Calculated properties

Within r2SCAN+rVV10, the reaction Si-CH3 + HBr → Si-Br + CH4 of one molecule with one Si-CH3 bond in non-crystalline SiCN hydrogenated to 39 at.% H (cell formula Si36N22C28H54) (in the product state for a single 1.88 Å bond selected for its low transition-state energy, attacked Si coordinated by 1 N and 3 C, leaving C by 3 H and 1 Si at 106°, 112° and 116° to that bond) (remark: the glass is a bond-switching model) is found to have a distance from the attacked Si to the molecule's Br of 2.28 Å.